We ran r2SCAN meta-GGA on mertieite (Pd8Sb3) and found that its net magnetic moment μ is 0.00 μ_B/atom. When K2Yb5Si12 (P-4m2, no. 115) is calculated with r2SCAN+rVV10, the calculated band gap is 0.00 eV. We ran GGA-PBE on a BaGa4(103) slab (I4/mmm, no. 139) and found that its work function is 3.63 eV. We ran evGW0 from r2SCAN on KYS2 (R-3m, no. 166) and found that its evGW0 direct band gap is 5.16 eV. We ran r2SCAN+rVV10 on YO(OH) (P21/m) and found that its net magnetic moment μ is 0.00 μ_B/atom. We ran r2SCAN+rVV10 on Sr2ScO3Cl (P4/nmm) and found that its cell volume per atom is 16.6 Å³ per atom. When an OsPtSi(201) slab (Pnma, no. 62) is calculated with r2SCAN meta-GGA, the γ_surf is 2.21 J m-2. We ran r2SCAN meta-GGA on NaIr2P2 (I4/mmm, no. 139) and found that its net magnetic moment μ is 0.00 μ_B/atom. When the (101) surface of CaLa2PtGe2 (P21/m) is calculated with r2SCAN meta-GGA, the work function is 2.41 eV. We ran VASP (PBEsol with hybrid band edges) on SnO, doped with 10^17 cm⁻³ K, grown at 400 °C with anion share 1 (remark: in holes, at the solubility limit) and found that its log₁₀ of the upper limit on doping in cm⁻³ is 17.16. When a BaMgPt(101) slab (Pnma, no. 62) is calculated with r2SCAN meta-GGA, the work function is 2.27 eV. We ran r2SCAN meta-GGA on a H interstitial in Ni6InSb (P4/mmm, no. 123) and found that its binding energy (BE) of one additional H atom is 0.63 eV, its effective volume of one added hydrogen atom is 0.9 Å3 and its change in total cell magnetisation on addition of one hydrogen atom is -1.88 Bohr magnetons. When BaGd3Pt4 (Pmmn) is calculated with BEEF-vdW, the density ρ is 11.34 g/cm³ and the N(E_F) is 0.67 per eV per atom. When a Ba4Pd9Ag4H2(0001) slab (R-3m, no. 166) is calculated with r2SCAN meta-GGA, the γ_surf is 0.33 J m-2. When MoRe7Al8Si8H (Pm, no. 6) (no spin) is calculated with r2SCAN meta-GGA, the density ρ is 9.32 g/cm³ and the cohesive energy (E_coh) is 5.52 eV atom⁻¹. We ran GGA-PBEsol on Tm2Ni4InAl (Pmm2, no. 25) and found that its density ρ is 9.20 g/cm³ and its N(E_F) is 0.58 per eV per atom. When Th5O6Se4 (I4/mmm) is calculated with HSE06 hybrid DFT, the calculated band gap is 1.77 eV. We ran HSE06+D3 on Zn2P2SeS5 (P21/m, no. 11) and found that its net magnetic moment μ is 0.00 μ_B/atom. When Heusler MgPd2In is calculated with r2SCAN meta-GGA, the density ρ is 8.81 g/cm³, the cohesive energy (E_coh) is 3.78 eV atom⁻¹ and the N(E_F) is 0.352 per eV per atom. When −1%-strained GaSc[Ir(CN)6]2 is calculated with our DFT code (PBE-D4), the bulk modulus is 35.0 GPa, the H2O binding strength is 31.6 kJ mol⁻¹ and the LCD is 3.81 Å. We ran VASP (PBEsol with hybrid band edges) on Li-doped Cu2O (10^17 cm⁻³) grown at 630 °C with an anion share of 1 and found that its log₁₀(compensating charge density/cm⁻³) is 18.3 and its supersaturation in energy terms is -0.601 eV. When As-doped CdTe (10^18 cm⁻³) grown at 420 °C with an anion share of 0.2 is calculated with our DFT code (r2SCAN), the log10 hole carrier concentration (cm-3) is 17.85, the acceptor level E_A is 0.0518 eV, the log₁₀ of the solubility C_sol in cm⁻³ is 18.84 and the supersaturation in energy terms is -0.229 eV. When YMn2Si2 (I4/mmm) is calculated with r2SCAN meta-GGA, the net magnetic moment μ is 0.00 μ_B/atom. We ran our DFT code (PBEsol) on Si: silicon with 1 B added and 3 Si removed, in charge state −1, structure 33c2a7 and found that its total energy change from the initial state is -2.27 eV. When LaRh3Si2 (Imma, no. 74) is calculated with r2SCAN meta-GGA, the formation energy from the elements is -1.12 eV atom⁻¹. In the lab, Dy2S3 (Pnma) shows a density of 6.5 g/cm³ (type A). We ran r2SCAN meta-GGA on Dy2S3 (Pnma) and found that its density ρ is 6.52 g/cm³ and its formation energy with respect to competing phases is 7 meV/atom. When GaTiTaO6 (P42nm, no. 102) is calculated with PBE+D3, the density ρ is 6.72 g/cm³. We ran RPBE on the (103) surface of LaPd2Ge2 (I4/mmm) and found that its E_a(H2(g) dissociative adsorption, RPBE) is 0.45 eV, its RPBE transition-state energy for H2 dissociation is 0.45 eV and its DFT-RPBE energy of side-by-side H2 dissociation products is 0.29 eV. When B in the Ge(001) surface at a strain of −1% and Cl chemical potential Δμ = −0.04 eV is calculated with our DFT code (r2SCAN), the surface energy σ is 0.269 J m-2, the average surface stress is 0.0290 N/m, the distance to the nearest boundary in the phase diagram is 0.76 eV and the segregation energy E_seg is 0.316 eV. When KLaTi2O6 (Cmcm, no. 63) is calculated with r2SCAN meta-GGA, the net magnetic moment μ is 0.00 μ_B/atom. When CsNbB2O6 (Pmn21, no. 31) is calculated with r2SCAN meta-GGA, the net magnetic moment μ is 0.00 μ_B/atom. We ran r2SCAN meta-GGA on Li3OI (Pm-3m) and found that its calculated band gap is 4.71 eV.